First-principles data

Formula & Space group & Case & Method & Remark & Result \\
\hline
rhombohedral MoSc6O12 & No. 148 & - & DFT-r2SCAN & - & formation enthalpy -3.49 eV atom⁻¹ \\
TiV2O4 & Cmmm & - & DFT-HSE06 & - & calculated E_gap 1.63 eV \\
Li2SnSiS4 & I-42m & - & DFT-HSE06 & - & formation enthalpy -0.96 eV atom⁻¹ \\
K2HfBr6 & Fm-3m & - & r²SCAN+rVV10 & - & formation enthalpy -1.81 eV atom⁻¹ \\
tetragonal Pd2Er5Te & No. 140 & - & DFT-r2SCAN & - & density 9.90 g/cc; decomposition energy ΔEd (compound minus competing phases) 25 meV per atom; DOS at EF 0.72 per eV per atom \\
tetragonal GaSiO3 & No. 88 & - & DFT-HSE06 & - & calculated smallest valence-to-conduction band separation at the same k-point 4.46 eV \\
(211) spinel CrFeZnO4 surface & No. 74 & - & r²SCAN+U & may be polar & surface energy 1.59 J/m² \\
MnFe5Al4 & C2/m & - & DFT-r2SCAN & - & modulus of rigidity 57 GPa; Young's modulus E 148 GPa \\
(11-22) hexagonal ZrSbH surface & No. 187 & - & DFT-r2SCAN & - & surface energy 1.26 J/m² \\
monoclinic Ga2S3 & Cc & - & r²SCAN+rVV10 & - & modulus of rigidity 28 GPa; Young's modulus E 70 GPa \\
orthorhombic Ag3Pt7 & No. 38 & carbon interstitial & DFT-r2SCAN & - & binding energy (BE) of one additional C atom -1.17 eV; relaxation volume of one C interstitial 9.0 Å3; difference in total cell magnetic moment (with minus without one interstitial C atom) 0.00 Bohr magnetons \\
(102) tetragonal SnGa4Sb2Se surface & No. 121 & atoms: as cut, against: Si & HSE06, as a correction to r²SCAN+rVV10 & - & ionisation potential at the HSE06 level 4.85 eV; E_vac − EC (HSE06) 4.19 eV \\
tetragonal ordered Mg0.25Zn0.75Te & No. 121 & - & DFT-r2SCAN & - & density 5.08 g/cc; decomposition energy ΔEd (compound minus competing phases) 13 meV per atom; cohesive energy Ec 2.58 eV atom⁻¹ \\
rhombohedral HfSc16Bi15S48 & No. 146 & - & DFT-r2SCAN & - & incompressibility 66 GPa \\
Sc2Cu3Si & P63/mmc & (10-10) surface & DFT-r2SCAN & on (10−10), next to Cu and Sc & r2SCAN final-state (FS) energy of H2 split into neighbouring adsorbates -2.15 eV \\
spinel SnInCuS4 & No. 74 & - & DFT-r2SCAN & - & volume 20.8 Å³ per atom \\